Relaxed structures from a DFT study of Ge on B's site in BAs (F-43m)

They can include metastable forms and reference structures, such as a clean host or a free molecule. Learned potentials proposed many of the starting structures, and made any amorphous part.

A periodic cell (As128B127Ge, net moment 1 μB), relaxed in r2SCAN:
256
Lattice="-9.5691 9.5691 9.5691 9.5691 -9.5691 9.5691 9.5691 9.5691 -9.5691" pbc="T T T"
B 9.568 7.182 -7.176
B 7.176 9.571 -7.176
As 8.369 5.988 -5.978
B 7.174 7.181 -4.782
B 4.785 9.571 -4.786
B 9.564 4.829 -4.739
As 8.369 3.591 -3.58
As 13.186 3.591 -3.558
As 5.98 5.98 -3.588
As 10.767 6.01 -3.558
As 8.372 8.377 -3.586
As 5.989 10.767 -3.598
B 4.765 2.395 -2.373
B 9.568 2.392 -2.387
B 14.371 2.39 -2.373
B 7.174 4.786 -2.387
B 11.963 4.788 -2.383
B 4.783 7.177 -2.392
B 9.565 7.195 -2.373
B 7.178 9.571 -2.393
B 4.802 11.964 -2.41
As 3.578 1.198 -1.186
As 8.371 1.195 -1.192
As 13.158 1.196 -1.191
As 1.194 3.588 -1.195
As 5.978 3.588 -1.191
As 10.765 3.589 -1.192
As 3.589 5.975 -1.198
As 8.372 5.983 -1.191
As 5.985 8.371 -1.198
As 3.617 10.762 -1.225
B -0.001 0.002 0.001
B 4.782 0.002 0.002
B 9.568 0 0.002
B 14.351 0.002 0.003
B 2.386 2.393 0.006
B 7.176 2.393 0.002
B 11.96 2.392 0.002
B -0.002 4.783 0.001
B 4.784 4.783 0.003
B 9.567 4.784 0.002
B 14.354 4.783 0.002
B 2.394 7.168 -0.003
B 7.178 7.176 0.003
B 11.958 7.178 0.002
B 4.792 9.566 -0.003
B 2.436 11.965 -0.044
As 1.349 10.611 1.042
As 3.589 -1.192 1.197
As 8.373 -1.196 1.197
As 13.147 -1.187 1.198
As 17.94 -1.192 1.196
As 1.193 1.197 1.199
As 5.98 1.197 1.197
As 10.762 1.198 1.198
As 15.549 1.197 1.198
As -1.195 3.587 1.199
As 3.587 3.588 1.198
As 8.374 3.586 1.198
As 13.156 3.587 1.197
As 1.196 5.977 1.196
As 5.989 5.971 1.198
As 10.763 5.98 1.197
As 3.617 8.343 1.194
As 8.372 8.374 1.198
As 5.984 10.764 1.196
As 3.595 13.16 1.194
As 1.198 15.557 1.194
B 4.802 -2.374 2.39
B 9.568 -2.392 2.393
B 14.334 -2.374 2.395
B 2.391 0.001 2.392
B 7.181 0.005 2.392
B 11.955 0.005 2.393
B -0.001 2.392 2.393
B 4.783 2.392 2.393
B 9.568 2.392 2.393
B 14.353 2.392 2.393
B -2.393 4.783 2.392
B 2.391 4.783 2.393
B 7.181 4.779 2.393
B 11.955 4.779 2.392
B -0.001 7.172 2.393
B 4.802 7.158 2.395
B 9.568 7.177 2.393
B 2.436 9.524 2.397
B 7.177 9.569 2.393
Ge -0.001 11.961 2.393
B 4.788 11.961 2.393
B 2.436 14.398 2.389
As 3.617 -3.559 3.592
As 8.372 -3.589 3.588
As 13.152 -3.586 3.589
As 1.196 -1.192 3.59
As 5.989 -1.187 3.587
As 10.763 -1.195 3.588
As 15.547 -1.192 3.589
As -1.195 1.197 3.587
As 3.587 1.197 3.588
As 8.374 1.198 3.588
As 13.156 1.197 3.588
As -3.589 3.588 3.588
As 1.193 3.587 3.587
As 5.98 3.587 3.588
As 10.762 3.586 3.588
As -1.198 5.977 3.59
As 3.589 5.976 3.589
As 8.373 5.98 3.588
As 13.147 5.971 3.587
As 1.198 8.365 3.591
As 5.984 8.371 3.589
As 3.595 10.763 3.591
As -1.352 10.611 3.743
As 1.349 13.312 3.743
B 4.792 -4.782 4.788
B 14.348 -4.783 4.787
B 2.394 -2.384 4.788
B 7.178 -2.391 4.783
B 11.958 -2.393 4.783
B -0.002 0.001 4.785
B 4.785 0.002 4.783
B 9.567 0 4.783
B -2.388 2.393 4.78
B 2.386 2.392 4.78
B 7.176 2.392 4.783
B 11.96 2.393 4.783
B -0.001 4.783 4.785
B 4.782 4.782 4.783
B 9.569 4.784 4.783
B 14.351 4.783 4.783
B -2.396 7.168 4.788
B 2.393 7.172 4.787
B 7.178 7.178 4.783
B 11.958 7.176 4.783
B 0.003 9.524 4.83
B 4.788 9.567 4.787
B -2.438 11.965 4.83
B 2.436 11.957 4.83
As 8.372 -5.982 5.98
As 13.152 -5.981 5.983
As 5.985 -3.586 5.983
As 10.763 -3.598 5.972
As 3.589 -1.191 5.983
As 8.372 -1.198 5.977
As 13.158 -1.198 5.976
As 1.194 1.197 5.98
As 5.978 1.196 5.977
As 10.765 1.195 5.977
As -1.196 3.588 5.98
As 3.578 3.587 5.972
As 8.371 3.589 5.977
As 13.158 3.588 5.977
As -3.592 5.975 5.983
As 1.195 5.976 5.983
As 5.978 5.983 5.976
As 10.764 5.983 5.977
As -1.2 8.343 6.011
As 3.587 8.373 5.981
As 8.373 8.383 5.972
As -3.619 10.762 6.011
As 1.198 10.763 5.989
As 5.984 10.765 5.983
B 9.568 -7.177 7.177
B 7.178 -4.787 7.178
B 11.958 -4.786 7.176
B 4.783 -2.393 7.177
B 9.565 -2.411 7.159
B 2.389 0.002 7.178
B 7.174 -0.002 7.173
B 11.963 -0.003 7.169
B -0.001 2.392 7.177
B 4.765 2.39 7.159
B 9.568 2.392 7.172
B -2.391 4.783 7.178
B 2.389 4.782 7.176
B 7.173 4.788 7.169
B 11.962 4.786 7.173
B -4.785 7.177 7.177
B 0.002 7.158 7.196
B 4.784 7.177 7.178
B 9.571 7.195 7.159
B -7.18 9.571 7.178
B -2.396 9.566 7.186
B 2.393 9.567 7.182
B 7.178 9.571 7.176
As 10.767 -1.226 8.344
As 5.95 3.591 8.344
As 8.369 6.01 8.344
As 8.373 -8.372 8.374
As 5.989 -5.982 8.383
As 3.589 -3.586 8.379
As 8.372 -3.593 8.371
As 1.193 -1.187 8.383
As 5.98 -1.196 8.374
As -1.197 1.197 8.374
As 3.583 1.196 8.371
As 8.369 1.194 8.366
As -3.585 3.588 8.371
As 1.194 3.587 8.374
As 10.767 3.591 8.366
As -5.982 5.98 8.374
As -1.196 5.971 8.383
As 3.582 5.983 8.371
As -3.592 8.371 8.379
As 1.195 8.371 8.378
As 5.978 8.378 8.371
B 9.564 -0.045 9.525
B 7.131 2.388 9.525
B 9.572 4.829 9.525
B 7.181 -7.177 9.575
B 7.174 -2.397 9.568
B -0.002 0.005 9.575
B 4.779 -0.002 9.568
B -2.392 2.393 9.57
B 2.39 2.392 9.57
B -4.781 4.786 9.568
B -0.001 4.779 9.575
B 4.775 4.788 9.567
B -7.176 7.181 9.568
B -2.391 7.176 9.571
B 2.389 7.178 9.572
B 7.173 7.185 9.567
As 8.217 3.743 10.611
As 5.978 -3.593 10.766
As 3.583 -1.198 10.766
As 8.369 -1.204 10.763
As 1.194 1.198 10.768
As 5.972 1.194 10.763
As -1.196 3.586 10.768
As 3.583 3.589 10.765
As -3.585 5.983 10.766
As 1.194 5.98 10.767
As 5.95 6.01 10.763
B 4.765 -2.411 11.959
B 2.39 0 11.961
B 7.131 -0.045 11.958
B -0.001 2.392 11.962
B 4.778 2.392 11.962
B -2.392 4.784 11.961
B 2.39 4.784 11.962
B 7.131 4.829 11.966
As 1.194 -1.195 13.157
As 5.95 -1.226 13.161
As -1.196 1.198 13.156
As 3.583 1.195 13.159
As -3.586 3.589 13.159
As 1.194 3.586 13.156
As 5.972 3.591 13.161
B -0.001 0.005 14.349
B -0.002 4.779 14.349
B 4.775 -0.003 14.357
B -2.392 2.392 14.354
B 2.39 2.393 14.354
As 1.194 1.197 15.55
As 3.582 -1.198 15.552
As 1.195 -1.192 17.941
